Calculated properties

1. ordered YTe₀.₅Se₀.₅ (110) (space group P4mm, #99), 11.6 Å film: LDA+SOC specific surface energy 0.5 J/m2
2. alpha-cristobalite germanium dioxide (100), 5.0 Å film: PET-OMAD-S+D3(BJ) (machine-learned potential) specific surface energy 0.7 J/m2